Simulation summary

Ba2VO4 (space group P21/c); r2SCAN meta-GGA; Wulff shape elongation 1.14; flatness of the Wulff construction 1.06; area fraction of the dominant facet family in the Wulff shape 28 %; weighted surface energy γ̄ (Wulff shape) 0.65 J m-2; nanoparticle formation energy (size 5 nm) -2.901 eV/atom; Wulff crystal sphericity 0.937